crystal & space group & case & theory & result \\
\hline
intermetallic Mg3Pt2Au & P4/mmm & - & PET-OMAD-S (machine-learned potential) & ΔE_f -0.73 eV/atom \\
Pb4Cd2SeTe5 & P3m1 & - & GGA-PBEsol & atomic volume 30.3 Å³ per atom \\
Cu2 Ga2 S3 Se1 & R3m & - & vdW-DF3-opt2 & density of electronic states g(E) within roughly 0.2 eV on either side of the Fermi level 0.578 states/eV per atom \\
Au3Ag2 & C2/m & at 2 GPa & EAM (force field) & lowest Γ-point phonon frequency excluding acoustic modes (imaginary reported as negative) 65.71 cm⁻¹ \\